InGaO3 (C2/m): calculated and measured properties

### Band gap
| source | value | notes |
|---|---|---|
| mBJ | 3.50 eV | calculated |
| HSE06+D3(BJ)-ATM | 3.17 eV | calculated |
| optB86b-vdW | 1.49 eV | calculated |
| vdW-DF-cx | 1.07 eV | calculated |
| DFT (LDA) | 1.37 eV | calculated |
| DFT-PBEsol | 1.39 eV | calculated |
| optB88-vdW | 1.54 eV | calculated |
| DFT-r2SCAN | 2.11 eV | calculated |
| AM05 | 1.40 eV | calculated |
| PBE0@PBE | 3.75 eV | calculated |
| DFT-PBE | 1.48 eV | calculated |
| LAK | 2.38 eV | calculated |
| DFT-HSE06 | 3.10 eV | calculated |
| HSE06@PBE | 3.03 eV | calculated |
| lab | 3.3 eV | β-Ga2O3 type, approximate |